Relaxed structures from a DFT study of the reaction Zn(C2H5)2(g) → ZnC2H5* + C2H5* (dissociative adsorption; ZnC2H5 goes to the Ga rest atom and C2H5 to the Ga adatom) at an adatom and the nearest rest atom (bare Ga and bare Ga) on clean GaN(0001)-2×2 with Ga adatoms

They can include metastable forms and reference structures, such as a clean host or a free molecule. Learned potentials proposed many of the starting structures, and made any amorphous part.

A slab (B3C4F9Ga51H19N48Zn), relaxed in r2SCAN+rVV10 with the first 45 atoms held:
135
Lattice="11.0051 0 0 -5.5026 9.5307 0 0 0 30" pbc="T T F"
F 3.091 1.156 6
F 8.459 2.099 6
F -0.544 3.099 6
F -2.412 4.332 6
F 2.956 5.276 6
F 4.958 6.276 6
F 3.091 7.509 6
F -2.546 8.453 6
F -0.544 9.453 6
B 3.668 0 6.457
B -1.834 3.177 6.457
B 3.668 6.354 6.457
H 9.171 0 6.987
H 0.917 1.588 6.987
H 6.42 1.588 6.987
H 3.668 3.177 6.987
H 0.917 4.765 6.987
H 6.42 4.765 6.987
H -1.834 6.354 6.987
H -4.585 7.942 6.987
H 0.917 7.942 6.987
N 3.668 0 7.997
N 9.171 0 7.997
N 0.917 1.588 7.997
N 6.42 1.588 7.997
N -1.834 3.177 7.997
N 3.668 3.177 7.997
N 0.917 4.765 7.997
N 6.42 4.765 7.997
N -1.834 6.354 7.997
N 3.668 6.354 7.997
N -4.585 7.942 7.997
N 0.917 7.942 7.997
Ga 1.834 0 8.635
Ga 7.337 0 8.635
Ga -0.917 1.588 8.635
Ga 4.586 1.588 8.635
Ga 1.834 3.177 8.635
Ga 7.337 3.177 8.635
Ga -0.917 4.765 8.635
Ga 4.585 4.765 8.635
Ga -3.668 6.354 8.635
Ga 1.834 6.354 8.635
Ga -0.917 7.942 8.635
Ga 4.585 7.942 8.635
N 1.825 0.005 10.577
N -0.905 1.581 10.574
N 4.586 1.594 10.58
N 1.833 3.17 10.566
N 7.326 3.183 10.578
N -0.912 4.77 10.577
N 4.591 4.758 10.582
N 1.825 6.359 10.578
N 7.331 6.352 10.571
N -0.909 7.941 10.579
N 4.592 7.948 10.579
N 1.834 9.528 10.571
Ga 3.66 0 11.215
Ga 9.176 0.005 11.224
Ga 6.419 1.591 11.22
Ga 3.661 3.177 11.232
Ga 9.171 3.167 11.201
Ga 0.926 4.76 11.22
Ga 6.417 4.766 11.247
Ga -1.835 6.357 11.213
Ga 3.668 6.354 11.204
Ga 0.917 7.942 11.245
Ga -4.58 7.951 11.233
Ga 0.919 1.588 11.254
N 9.171 3.157 13.137
N 0.936 4.753 13.15
N -1.838 6.359 13.144
N 3.663 6.35 13.147
N 3.652 0 13.158
N 9.177 0.008 13.157
N 0.921 1.591 13.206
N 6.425 1.591 13.156
N 3.65 3.176 13.168
N 6.417 4.77 13.216
N 0.918 7.945 13.211
N -4.573 7.953 13.171
Ga 7.361 0.03 13.811
Ga 4.582 1.587 13.797
Ga 10.087 1.587 13.845
Ga 7.36 3.154 13.805
Ga -0.911 4.755 13.752
Ga 4.544 4.762 13.81
Ga 1.845 6.323 13.809
Ga -3.65 6.385 13.819
Ga -0.954 7.948 13.806
Ga 4.587 7.94 13.794
Ga 1.835 0.003 13.874
Ga 1.831 3.181 13.878
N -0.916 4.756 15.621
N 4.592 1.589 15.673
N 4.585 7.931 15.671
N 1.835 -0.001 15.836
N 7.358 0.029 15.78
N 10.067 1.592 15.793
N 1.823 3.2 15.839
N 7.352 3.172 15.791
N 4.545 4.762 15.784
N 1.829 6.333 15.79
N -3.638 6.371 15.8
N -0.95 7.934 15.777
Ga 6.401 4.776 16.091
Ga 0.912 7.959 16.085
Ga 0.901 1.587 16.448
Ga 3.684 0.017 16.536
Ga 6.417 1.592 16.531
Ga -1.822 3.247 16.462
Ga 3.67 3.151 16.542
Ga 0.836 4.796 16.523
Ga -1.787 6.29 16.492
Ga 3.661 6.363 16.53
Ga 6.4 7.938 16.531
Ga 3.689 9.516 16.531
Ga 4.641 1.583 18.18
Ga 4.564 7.903 18.175
Zn -0.183 3.135 18.31
H 1.231 0.463 18.429
Ga -0.938 5.412 18.585
C 1.017 1.499 18.716
H 1.979 1.958 18.95
H 10.206 0.861 19.784
C 0.137 1.382 19.989
H -2.972 6.769 20.352
H -0.117 2.349 20.453
H 7.717 5.06 20.604
C -1.169 5.563 20.559
H 0.683 0.829 20.758
C -2.626 5.881 20.888
H -0.507 6.378 20.867
H -0.83 4.668 21.085
H -2.769 6.064 21.957

A slab (B3C4F9Ga51H19N48Zn), relaxed in r2SCAN+rVV10 with the first 45 atoms held:
135
Lattice="11.0051 0 0 -5.5026 9.5307 0 0 0 30" pbc="T T F"
F 3.091 1.156 6
F 8.459 2.099 6
F -0.544 3.099 6
F -2.412 4.332 6
F 2.956 5.276 6
F 4.958 6.276 6
F 3.091 7.509 6
F -2.546 8.453 6
F -0.544 9.453 6
B 3.668 0 6.457
B -1.834 3.177 6.457
B 3.668 6.354 6.457
H 9.171 0 6.987
H 0.917 1.588 6.987
H 6.42 1.588 6.987
H 3.668 3.177 6.987
H 0.917 4.765 6.987
H 6.42 4.765 6.987
H -1.834 6.354 6.987
H -4.585 7.942 6.987
H 0.917 7.942 6.987
N 3.668 0 7.997
N 9.171 0 7.997
N 0.917 1.588 7.997
N 6.42 1.588 7.997
N -1.834 3.177 7.997
N 3.668 3.177 7.997
N 0.917 4.765 7.997
N 6.42 4.765 7.997
N -1.834 6.354 7.997
N 3.668 6.354 7.997
N -4.585 7.942 7.997
N 0.917 7.942 7.997
Ga 1.834 0 8.635
Ga 7.337 0 8.635
Ga -0.917 1.588 8.635
Ga 4.586 1.588 8.635
Ga 1.834 3.177 8.635
Ga 7.337 3.177 8.635
Ga -0.917 4.765 8.635
Ga 4.585 4.765 8.635
Ga -3.668 6.354 8.635
Ga 1.834 6.354 8.635
Ga -0.917 7.942 8.635
Ga 4.585 7.942 8.635
N 1.825 0.005 10.577
N -0.904 1.581 10.574
N 4.586 1.594 10.58
N 1.833 3.17 10.565
N 7.326 3.183 10.578
N -0.912 4.77 10.577
N 4.591 4.757 10.582
N 1.825 6.359 10.577
N 7.331 6.352 10.571
N -0.91 7.941 10.579
N 4.592 7.948 10.579
N 1.834 9.528 10.571
Ga 3.66 0 11.215
Ga 9.176 0.004 11.224
Ga 6.419 1.591 11.219
Ga 3.661 3.177 11.232
Ga 9.172 3.168 11.2
Ga 0.926 4.76 11.22
Ga 6.417 4.766 11.247
Ga -1.835 6.357 11.213
Ga 3.667 6.353 11.204
Ga 0.916 7.942 11.245
Ga -4.58 7.95 11.233
Ga 0.92 1.588 11.254
N 9.171 3.158 13.137
N 0.936 4.752 13.15
N 3.663 6.35 13.146
N -1.839 6.359 13.144
N 3.652 -0.001 13.159
N 9.177 0.007 13.156
N 0.923 1.591 13.205
N 6.425 1.59 13.155
N 3.649 3.176 13.169
N 6.417 4.77 13.217
N 0.917 7.945 13.211
N -4.573 7.952 13.172
Ga 7.361 0.029 13.811
Ga 4.582 1.587 13.798
Ga 10.088 1.585 13.841
Ga 7.358 3.154 13.802
Ga -0.91 4.756 13.752
Ga 4.543 4.761 13.81
Ga 1.845 6.322 13.81
Ga -3.649 6.385 13.82
Ga -0.954 7.948 13.807
Ga 4.586 7.94 13.795
Ga 1.835 0.004 13.875
Ga 1.831 3.181 13.881
N -0.917 4.758 15.62
N 4.592 1.588 15.673
N 4.585 7.93 15.671
N 1.834 -0.001 15.837
N 7.358 0.028 15.78
N 10.068 1.59 15.788
N 1.822 3.2 15.842
N 7.35 3.171 15.788
N 4.544 4.762 15.784
N 1.828 6.332 15.788
N -3.638 6.37 15.803
N -0.95 7.934 15.777
Ga 6.399 4.776 16.089
Ga 0.912 7.957 16.084
Ga -1.822 3.245 16.441
Ga 3.684 0.016 16.537
Ga 0.902 1.587 16.452
Ga 6.417 1.59 16.531
Ga 3.669 3.15 16.543
Ga 0.835 4.795 16.533
Ga -1.787 6.29 16.498
Ga 3.659 6.362 16.528
Ga 6.4 7.938 16.532
Ga 3.689 9.515 16.53
Ga 4.643 1.582 18.18
Ga 4.562 7.901 18.175
Zn -0.238 3.1 18.311
H 1.251 0.465 18.451
Ga -0.88 5.424 18.582
C 1.02 1.502 18.714
H 1.973 1.987 18.934
H 10.24 0.837 19.818
C 0.151 1.402 19.998
H -0.141 2.373 20.434
H 7.726 5.595 20.466
C -1.109 5.437 20.564
H 8.304 3.952 20.685
H 0.723 0.9 20.784
H -0.932 6.478 20.857
C -2.514 4.993 20.963
H -0.341 4.839 21.06
H -2.676 5.082 22.042

A slab (B3C4F9Ga51H19N48Zn), relaxed in r2SCAN+rVV10 with the first 45 atoms held:
135
Lattice="11.0051 0 0 -5.5026 9.5307 0 0 0 30" pbc="T T F"
F 3.091 1.156 6
F 8.459 2.099 6
F -0.544 3.099 6
F -2.412 4.332 6
F 2.956 5.276 6
F 4.958 6.276 6
F 3.091 7.509 6
F -2.546 8.453 6
F -0.544 9.453 6
B 3.668 0 6.457
B -1.834 3.177 6.457
B 3.668 6.354 6.457
H 9.171 0 6.987
H 0.917 1.588 6.987
H 6.42 1.588 6.987
H 3.668 3.177 6.987
H 0.917 4.765 6.987
H 6.42 4.765 6.987
H -1.834 6.354 6.987
H -4.585 7.942 6.987
H 0.917 7.942 6.987
N 3.668 0 7.997
N 9.171 0 7.997
N 0.917 1.588 7.997
N 6.42 1.588 7.997
N -1.834 3.177 7.997
N 3.668 3.177 7.997
N 0.917 4.765 7.997
N 6.42 4.765 7.997
N -1.834 6.354 7.997
N 3.668 6.354 7.997
N -4.585 7.942 7.997
N 0.917 7.942 7.997
Ga 1.834 0 8.635
Ga 7.337 0 8.635
Ga -0.917 1.588 8.635
Ga 4.586 1.588 8.635
Ga 1.834 3.177 8.635
Ga 7.337 3.177 8.635
Ga -0.917 4.765 8.635
Ga 4.585 4.765 8.635
Ga -3.668 6.354 8.635
Ga 1.834 6.354 8.635
Ga -0.917 7.942 8.635
Ga 4.585 7.942 8.635
N 1.822 0.005 10.573
N -0.908 1.584 10.577
N 4.586 1.595 10.576
N 1.828 3.17 10.567
N 7.332 3.183 10.579
N -0.915 4.768 10.579
N 4.596 4.76 10.579
N 1.825 6.355 10.579
N 7.333 6.353 10.573
N -0.908 7.937 10.577
N 4.59 7.951 10.579
N 1.836 9.526 10.57
Ga 9.177 0.009 11.231
Ga 6.423 1.591 11.213
Ga 3.66 3.182 11.219
Ga 9.174 3.169 11.219
Ga 0.918 4.761 11.225
Ga 6.422 4.764 11.247
Ga -1.833 6.355 11.22
Ga 3.669 6.354 11.202
Ga 0.917 7.941 11.244
Ga -4.582 7.951 11.231
Ga -1.844 9.527 11.203
Ga 0.915 1.584 11.255
N 6.426 1.587 13.144
N 3.669 6.349 13.146
N -1.852 9.523 13.139
N 9.176 0.016 13.167
N 0.917 1.584 13.206
N 3.649 3.187 13.15
N 9.174 3.161 13.165
N 0.92 4.753 13.159
N 6.426 4.765 13.218
N -1.837 6.36 13.153
N 0.92 7.941 13.209
N -4.577 7.956 13.167
Ga 7.357 0.028 13.81
Ga 4.576 1.584 13.754
Ga 7.357 3.142 13.821
Ga -0.921 4.763 13.796
Ga 4.556 4.763 13.8
Ga 1.85 6.317 13.804
Ga -3.653 6.392 13.814
Ga 4.585 7.945 13.795
Ga -0.951 7.952 13.806
Ga 1.843 0 13.874
Ga -0.914 1.589 13.877
Ga 1.826 3.176 13.851
N 4.58 1.595 15.625
N -0.927 4.771 15.672
N 4.58 7.938 15.671
N 7.342 0.03 15.778
N -0.917 1.587 15.838
N 7.337 3.138 15.807
N 1.839 3.186 15.802
N 4.576 4.761 15.791
N 1.85 6.319 15.775
N -3.653 6.39 15.784
N -0.934 7.957 15.78
N -3.637 9.522 15.832
Ga 6.443 4.775 16.089
Ga 0.929 7.935 16.08
Ga 3.718 3.136 16.411
Ga 3.734 0.053 16.548
Ga 0.924 1.578 16.463
Ga 6.34 1.578 16.511
Ga -1.823 3.195 16.546
Ga 0.891 4.76 16.533
Ga -1.823 6.36 16.523
Ga 3.671 6.361 16.533
Ga 6.397 7.955 16.537
Ga 3.669 9.509 16.523
Ga -0.944 4.816 18.179
Ga 4.556 7.903 18.178
Zn 2.819 1.878 18.325
H -0.174 1.151 18.405
Ga 5.137 1.131 18.581
C 0.792 1.579 18.704
H 0.556 2.589 19.047
H -3.99 9.207 19.539
C 1.277 0.687 19.874
H 0.42 8.276 20.277
H 2.165 1.078 20.395
C 5.245 0.803 20.544
H -1.316 8.425 20.497
H 0.495 0.625 20.637
C -0.353 8.833 20.815
H 6.209 1.203 20.867
H 4.476 1.354 21.089
H -0.232 8.607 21.879

A slab (B3C4F9Ga51H19N48Zn), relaxed in r2SCAN+rVV10 with the first 45 atoms held:
135
Lattice="11.0051 0 0 -5.5026 9.5307 0 0 0 30" pbc="T T F"
F 3.091 1.156 6
F 8.459 2.099 6
F -0.544 3.099 6
F -2.412 4.332 6
F 2.956 5.276 6
F 4.958 6.276 6
F 3.091 7.509 6
F -2.546 8.453 6
F -0.544 9.453 6
B 3.668 0 6.457
B -1.834 3.177 6.457
B 3.668 6.354 6.457
H 9.171 0 6.987
H 0.917 1.588 6.987
H 6.42 1.588 6.987
H 3.668 3.177 6.987
H 0.917 4.765 6.987
H 6.42 4.765 6.987
H -1.834 6.354 6.987
H -4.585 7.942 6.987
H 0.917 7.942 6.987
N 3.668 0 7.997
N 9.171 0 7.997
N 0.917 1.588 7.997
N 6.42 1.588 7.997
N -1.834 3.177 7.997
N 3.668 3.177 7.997
N 0.917 4.765 7.997
N 6.42 4.765 7.997
N -1.834 6.354 7.997
N 3.668 6.354 7.997
N -4.585 7.942 7.997
N 0.917 7.942 7.997
Ga 1.834 0 8.635
Ga 7.337 0 8.635
Ga -0.917 1.588 8.635
Ga 4.586 1.588 8.635
Ga 1.834 3.177 8.635
Ga 7.337 3.177 8.635
Ga -0.917 4.765 8.635
Ga 4.585 4.765 8.635
Ga -3.668 6.354 8.635
Ga 1.834 6.354 8.635
Ga -0.917 7.942 8.635
Ga 4.585 7.942 8.635
N 1.822 0.005 10.573
N -0.907 1.584 10.577
N 4.586 1.595 10.577
N 1.828 3.17 10.567
N 7.332 3.183 10.579
N -0.915 4.768 10.579
N 4.596 4.76 10.578
N 1.825 6.355 10.58
N 7.333 6.353 10.573
N -0.908 7.937 10.577
N 4.59 7.951 10.58
N 1.836 9.526 10.571
Ga 9.177 0.009 11.231
Ga 6.422 1.591 11.213
Ga 3.661 3.182 11.219
Ga 9.174 3.169 11.218
Ga 0.918 4.761 11.225
Ga 6.422 4.764 11.247
Ga -1.833 6.355 11.22
Ga 3.67 6.354 11.202
Ga 0.917 7.941 11.244
Ga -4.582 7.951 11.231
Ga -1.844 9.527 11.203
Ga 0.915 1.584 11.255
N 6.426 1.588 13.144
N 3.67 6.349 13.146
N -1.853 9.522 13.139
N 9.177 0.016 13.167
N 0.917 1.583 13.207
N 3.648 3.188 13.15
N 9.175 3.161 13.164
N 0.92 4.753 13.159
N 6.425 4.766 13.217
N -1.837 6.36 13.154
N 0.92 7.941 13.21
N -4.577 7.957 13.167
Ga 7.357 0.028 13.809
Ga 4.575 1.585 13.753
Ga 7.357 3.143 13.819
Ga -0.92 4.763 13.796
Ga 4.556 4.763 13.802
Ga 1.85 6.317 13.804
Ga -3.654 6.391 13.814
Ga 4.585 7.945 13.795
Ga -0.95 7.952 13.806
Ga 1.843 0 13.874
Ga -0.915 1.589 13.877
Ga 1.827 3.176 13.852
N 4.578 1.594 15.623
N -0.927 4.772 15.671
N 4.581 7.938 15.671
N 7.342 0.03 15.777
N -0.917 1.587 15.837
N 7.339 3.139 15.803
N 1.839 3.186 15.802
N 4.575 4.759 15.792
N 1.851 6.319 15.775
N -3.654 6.389 15.785
N -0.934 7.958 15.781
N -3.636 9.522 15.834
Ga 6.442 4.772 16.092
Ga 0.931 7.935 16.08
Ga 3.717 3.134 16.418
Ga 3.735 0.053 16.537
Ga 0.924 1.579 16.462
Ga 6.341 1.58 16.51
Ga -1.823 3.196 16.545
Ga 0.89 4.759 16.532
Ga -1.824 6.36 16.525
Ga 3.672 6.36 16.533
Ga 6.397 7.954 16.539
Ga 3.669 9.51 16.521
Ga -0.945 4.817 18.178
Ga 4.556 7.906 18.178
Zn 2.814 1.872 18.329
H -0.181 1.164 18.406
Ga 5.133 1.144 18.576
C 0.785 1.593 18.705
H 0.552 2.611 19.029
H -4.038 9.226 19.582
C 1.257 0.72 19.894
H 2.16 1.1 20.398
H 7.181 2.411 20.421
C 5.401 1.162 20.55
H 0.48 0.698 20.664
H 5.927 0.226 20.766
H 5.711 3.307 20.771
C 6.236 2.369 20.968
H 4.456 1.123 21.094
H 6.475 2.344 22.036

A slab (B3C4F9Ga51H19N48Zn), relaxed in r2SCAN+rVV10 with the first 45 atoms held:
135
Lattice="11.0051 0 0 -5.5026 9.5307 0 0 0 30" pbc="T T F"
F 3.091 1.156 6
F 8.459 2.099 6
F -0.544 3.099 6
F -2.412 4.332 6
F 2.956 5.276 6
F 4.958 6.276 6
F 3.091 7.509 6
F -2.546 8.453 6
F -0.544 9.453 6
B 3.668 0 6.457
B -1.834 3.177 6.457
B 3.668 6.354 6.457
H 9.171 0 6.987
H 0.917 1.588 6.987
H 6.42 1.588 6.987
H 3.668 3.177 6.987
H 0.917 4.765 6.987
H 6.42 4.765 6.987
H -1.834 6.354 6.987
H -4.585 7.942 6.987
H 0.917 7.942 6.987
N 3.668 0 7.997
N 9.171 0 7.997
N 0.917 1.588 7.997
N 6.42 1.588 7.997
N -1.834 3.177 7.997
N 3.668 3.177 7.997
N 0.917 4.765 7.997
N 6.42 4.765 7.997
N -1.834 6.354 7.997
N 3.668 6.354 7.997
N -4.585 7.942 7.997
N 0.917 7.942 7.997
Ga 1.834 0 8.635
Ga 7.337 0 8.635
Ga -0.917 1.588 8.635
Ga 4.586 1.588 8.635
Ga 1.834 3.177 8.635
Ga 7.337 3.177 8.635
Ga -0.917 4.765 8.635
Ga 4.585 4.765 8.635
Ga -3.668 6.354 8.635
Ga 1.834 6.354 8.635
Ga -0.917 7.942 8.635
Ga 4.585 7.942 8.635
N 1.821 0.007 10.574
N -0.908 1.583 10.577
N 4.586 1.596 10.577
N 1.829 3.172 10.565
N 7.332 3.183 10.579
N -0.912 4.769 10.58
N 4.595 4.76 10.578
N 1.824 6.355 10.582
N 7.334 6.352 10.571
N -0.906 7.936 10.578
N 4.587 7.951 10.579
N 1.836 9.525 10.571
Ga 9.175 0.009 11.234
Ga 6.423 1.59 11.213
Ga -1.83 3.17 11.215
Ga 3.659 3.183 11.22
Ga 0.921 4.759 11.232
Ga 6.42 4.764 11.245
Ga -1.832 6.355 11.219
Ga 3.668 6.353 11.204
Ga -4.585 7.949 11.224
Ga 0.919 7.941 11.246
Ga -1.843 9.527 11.2
Ga 0.915 1.591 11.254
N 6.427 1.587 13.144
N 3.647 3.187 13.15
N 3.668 6.347 13.147
N -1.851 9.521 13.137
N 9.174 0.017 13.172
N 0.917 1.595 13.206
N -1.827 3.163 13.159
N 0.926 4.749 13.169
N 6.422 4.767 13.212
N -1.835 6.36 13.155
N 0.922 7.943 13.216
N -4.583 7.951 13.156
Ga 1.832 -0.001 13.841
Ga 7.355 0.032 13.821
Ga 4.574 1.59 13.751
Ga 7.36 3.148 13.807
Ga -0.917 4.762 13.797
Ga 4.552 4.759 13.81
Ga 1.851 6.316 13.811
Ga -3.655 6.39 13.81
Ga 4.583 7.942 13.795
Ga -0.948 7.95 13.802
Ga -0.915 1.592 13.876
Ga 1.839 3.177 13.881
N 4.578 1.585 15.619
N -0.92 4.771 15.673
N 4.575 7.936 15.672
N 7.336 0.034 15.803
N -0.919 1.59 15.838
N 7.347 3.145 15.778
N 1.861 3.179 15.841
N 4.569 4.749 15.79
N 1.852 6.317 15.785
N -3.656 6.387 15.779
N -0.929 7.952 15.789
N -3.658 9.515 15.788
Ga 6.435 4.769 16.085
Ga 0.935 7.931 16.092
Ga 3.72 0.045 16.445
Ga 0.923 1.575 16.451
Ga 6.341 1.597 16.494
Ga 3.735 3.12 16.53
Ga -1.828 3.2 16.54
Ga 0.894 4.755 16.543
Ga -1.832 6.353 16.528
Ga 3.68 6.351 16.53
Ga 6.396 7.953 16.529
Ga 3.675 9.512 16.532
Ga -0.949 4.818 18.18
Ga 4.563 7.903 18.176
Zn 2.806 1.36 18.309
H -0.219 1.31 18.451
Ga 5.144 1.925 18.581
C 0.793 1.636 18.713
H 0.731 2.703 18.934
H -4.389 9.287 19.816
C 1.148 0.832 19.995
H 6.671 0.028 20.417
H 2.14 1.063 20.423
C 5.297 1.714 20.559
H -0.51 9.085 20.626
H 0.434 1.079 20.787
C 5.738 0.297 20.922
H 6.053 2.448 20.861
H 4.372 1.992 21.07
H 5.905 0.188 21.999
